DFT results

According to PBE, a Mo substitutional on Ta (Mo_Ta) in YTaW4 (F-43m, no. 216) (1 in 4) (remark: doubtful: it includes the strain energy of another functional's geometry) has a substitution energy of 0.87 eV.
At the MACE-MPA-0 (machine-learned potential) level, a Sb substitutional on Se (Sb_Se) in marcasite-type FeSe2 (1 in 16) shows a substitution energy of 0.57 eV.
At the PBE level, a B substitutional on C (B_C) in Nb2W3C2N3 (P-6m2, no. 187) (1 in 8) shows a substitution energy of 0.23 eV.
According to WC, a P substitutional on As (P_As) (next to 3 Al and 1 In) in InAl2As3 (C222, no. 21) (1 in 12) (remark: doubtful: it includes the strain energy of another functional's geometry) has a substitution energy of -0.17 eV.
According to PET-OMat-S (machine-learned potential), a Ca substitutional on Sr (Ca_Sr) in SrAl4 (I4/mmm, no. 139) (1 in 5) has a substitution energy of 0.22 eV.
At the PBEsol level, a Bi substitutional on Ge (Bi_Ge) in GeSiO4 (I4_1md, no. 109) (1 in 6) (remark: doubtful: it includes the strain energy of another functional's geometry) shows a substitution energy of 5.50 eV.
According to PBE, a C substitutional on P (C_P) in HfTiSbP (P6_3mc, no. 186) (1 in 8) has a substitution energy of 1.45 eV.
According to PBEsol, an Y substitutional on Ba (Y_Ba) in HgBa2CuO4 (P4/mmm, no. 123) (1 in 8) has a substitution energy of -1.73 eV.
According to PBE+D3(BJ), an As substitutional on Se (As_Se) (next to 3 Ta) in TaMoSe4 (P-6m2, no. 187) (1 in 16) has a substitution energy of 1.66 eV.
At the PBEsol level, a Cl substitutional on O (Cl_O) in rutile (TiO2) (1 in 16) shows a substitution energy of 3.02 eV.
At the optB88-vdW level, Ta substituting for Zr in Sr2ZrTiO6 (I4/m) (1 in 4) (remark: doubtful: it includes the strain energy of another functional's geometry) shows a substitution energy of 1.47 eV.
At the PBE+D3(BJ) level, a Sn substitutional on Ga (Sn_Ga) (next to 1 Ga and 3 Se) in Ga2TeSe (R3m, no. 160) (1 in 14) (remark: doubtful) shows a substitution energy of 1.00 eV.
According to MACE-MPA-0 (machine-learned potential), Sb substituting for Ge in PbGe (F-43m) (1 in 16) has a substitution energy of -0.31 eV.
At the PET-OMat-S+D3(BJ) (machine-learned potential) level, a Cu substitutional on Cd (Cu_Cd) in CdCl2 (P-4m2, no. 115) (1 in 8) shows a substitution energy of 2.15 eV.
According to SevenNet-l3i5 (machine-learned potential), a Ge substitutional on Al (Ge_Al) in RuAl (R-3m, no. 166) (under -1.5% of biaxial strain in the (111) plane, 1 in 16) has a substitution energy of 0.56 eV.
At the PBE+D3(BJ) level, a Ge substitutional on In (Ge_In) (site 1 of 2) in gamma-InSe (1 in 14) shows a substitution energy of 1.33 eV.
According to PBE, an As substitutional on P (As_P) in GaInP2 (C2/m, no. 12) (1 in 18) has a substitution energy of -0.03 eV.
At the PBEsol level, a Ga substitutional on Sn (Ga_Sn) (site 2 of 2) in HfSn3O8 (P2/m, no. 10) (1 in 6) shows a substitution energy of 1.75 eV.
At the r²SCAN level, Au substituting for Pt (next to 4 Bi, 3 Lu and 1 Sc) in LuScPt2Bi2 (R3m) (1 in 8) shows a substitution energy of 1.62 eV.
According to revTPSS, a Sn substitutional on Sb (Sn_Sb) in Ga3As2Sb (P3m1, no. 156) (1 in 4) (remark: doubtful: it includes the strain energy of another functional's geometry) has a substitution energy of 0.53 eV.
At the PBE+D4 level, P substituting for S (site 2 of 3) in Cd4Zn2S3Se3 (P3m1) (1 in 9) (remark: doubtful: it includes the strain energy of another functional's geometry) shows a substitution energy of 2.48 eV.
According to LAK, Au substituting for Ag (3-fold site) in Ag5Pb2O6 (P-31m) (1 in 10) (remark: doubtful: it includes the strain energy of another functional's geometry) has a substitution energy of 0.90 eV.
At the MACE-MPA-0 (machine-learned potential) level, Ge substituting for P in TiP2O7 (Pa-3) (1 in 8) shows a substitution energy of 3.21 eV.
At the LDA level, a Te substitutional on Sb (Te_Sb) (next to 1 Ga and 3 In) in Ga2InAsSb2 (P3m1, no. 156) (1 in 8) (remark: doubtful: it includes the strain energy of another functional's geometry) shows a substitution energy of -0.10 eV.